Computed values

* Au2Zn3 (010) surface [Fdd2], 13.2 Å film: PBEsol γ_surf 1.06 J m⁻²
* HgZn4S3Te2 (11-20) surface [R3m], 8.1 Å film: SevenNet-l3i5 (machine-learned potential) γ_surf 0.15 J m⁻²
* Ir2CoNi [I-4m2], (100) surface, 3.6 Å film: r2SCAN (remark: doubtful: the reference from which the result counts may be unsound) γ_surf 2.42 J m⁻²
* HfCoAl (10-10) surface [P-62m], 17.7 Å film: HSE06 (remark: doubtful: it includes the strain energy of another functional's geometry) γ_surf 2.34 J m⁻²
* CoPdNi2 [P4/mmm], (110) surface, 3.6 Å film: vdW-DF2 (remark: doubtful: it includes the strain energy of another functional's geometry) γ_surf 1.40 J m⁻²
* LaGa3Al [I4mm], (100) surface, 4.5 Å film: PBEsol γ_surf 0.91 J m⁻²
* Ti4CrGa3 (100) surface [I4/mmm], 4.3 Å film: PBEsol γ_surf 1.85 J m⁻²
* Sc3SiN (100) surface [P4/mbm], 9.1 Å film: PET-OMAD-S (machine-learned potential) γ_surf 1.34 J m⁻²
* SrLa7 (100) surface [Immm], 5.5 Å film: r2SCAN γ_surf 0.76 J m⁻²
* Ta3Mo (100) surface [I4/mmm], 4.6 Å film: PET-OMAD-S (machine-learned potential) γ_surf 2.65 J m⁻²
* CaNiGa2 [Cmcm], (110) surface, 7.4 Å film: PBEsol γ_surf 1.28 J m⁻²
* CuGeNO (010) surface [Pmc21], 6.7 Å film: SOGGA (remark: doubtful: it includes the strain energy of another functional's geometry) γ_surf 1.24 J m⁻²